Calculated properties

| compound | space group | system | method | remark | result |
|---|---|---|---|---|---|
| Ag-Cu compound Ag4Cu3 | I4mm, No. 107 | neutral Cu vacancy (VCu) (site 2 of 3), supercell size: 35 atoms | DFT (PBEsol) | - | electronic density of states near the Fermi level (within about 0.4 eV) 0.284 states/eV per atom |
| Ti-In compound Ti2In3 | P4/m, No. 83 | (110) surface plane, 9.5 Å thick film | r²SCAN+SOC | - | electron work function 4.21 eV |
| Bi2S2Se | Immm | - | DFT (PBEsol) | doubtful | directional harmonic mean hole mass ⟨1/mh*⟩⁻¹ 0.221 m₀ |
| tin mercury selenide SnHg3Se4 | I-42m, No. 121 | - | WC | doubtful: it includes the strain energy of another functional's geometry | formation energy per atom -0.23 eV/atom |
| Mo-Pd-Pt compound Mo4Pd3Pt5 | C2, No. 5 | - | rMS-RPBEl | - | electronic density of states near the Fermi level (within about 0.4 eV) 0.606 states/eV per atom |
| ordered MgS0.25Te0.75 | Pmn21, No. 31 | Au incorporated on the Mg sublattice (AuMg) (site 3 of 3), 1 out of 16 | TM | - | net spin magnetic moment per cell 1 Bohr magnetons; largest on-site spin moment 0.199 Bohr magnetons |
| Ba-Ca-Zn-Bi compound BaCaZnBi2 | Cmc21, No. 36 | - | PET-OMat-S (machine-learned potential) | - | incompressibility 31 GPa |
| MoSe3Te5W3 | P3m1, No. 156 | Sc incorporated on the W sublattice (ScW) (next to 6 Se), 1 out of 9 | SOGGA11 | - | calculated highest occupied to lowest unoccupied eigenvalue gap 0.000 eV |
| InAl5As6 | C2 | (100) surface, 18.3 Å film | DFT-LDA | - | conduction band minimum below the vacuum level 4.31 eV |
| strontium rhodium palladium phosphide SrRhPdP2 | I-4m2, No. 119 | In incorporated on the Pd sublattice (InPd), 1 out of 5 | DFT (PBEsol) | - | electronic density of states near the Fermi level (within about 0.4 eV) 0.557 states/eV per atom |
| Mg-La-Al compound MgLa2Al | P4/mmm, No. 123 | Zn incorporated on the Al sublattice (ZnAl), 1 out of 8 | MGGAC | - | electronic density of states near the Fermi level (within about 0.4 eV) 0.690 states/eV per atom |
| scandium zirconium tin carbide ScZrSnC | P-6m2, No. 187 | P incorporated on the C sublattice (PC), 1 out of 8 | DFT (PBEsol) | - | electronic density of states near the Fermi level (within about 0.4 eV) 0.346 states/eV per atom |